DFT results

Sc2TiSiC (P4/mmm, #123); TASK; density of states within about 0.2 eV of the Fermi energy 0.601 states/eV per atom
KGaO2 (P-3m1, #164); PBEsol; static k value 12
SnGe9Si2 (P3m1, #156); LDA; atomic volume 23 Å3/atom
ScZrP2 (R-3m, #166); PBEsol; θ_D from elastic constants 515.5 K
GaAl2PSb2 (P3m1, #156); PBEsol (remark: doubtful: the gap is so narrow that the bands may be crossed or inverted); theoretical energy gap 0.1 eV
anti-CdI2-type Ti2O; PBEsol (remark: without LO-TO splitting); highest Γ-point phonon frequency 505 cm^-1
BaScGa (P4/nmm); WC; density of states within about 0.2 eV of the Fermi energy 0.557 states/eV per atom
InAlSb2 (P2/m, #10); PBEsol (remark: without LO-TO splitting); highest Γ-point phonon frequency 244 cm^-1
RbSnH2 (C2, #5), cell parameters taken from RbGeH2; N12-SX; theoretical energy gap 2.7 eV
Pt3Si (I4/mcm, #140); LDA; theoretical energy gap 0.0 eV
Ge3Si2 (R-3m, #166); r2SCAN; softest optical mode frequency at q = 0 (negative if unstable) 56.23 cm^-1
LiSc2NbO6 (R3, #146), biaxially strained by +1.5% in the (0001) plane; PBEsol; theoretical minimum direct band gap 3.824 eV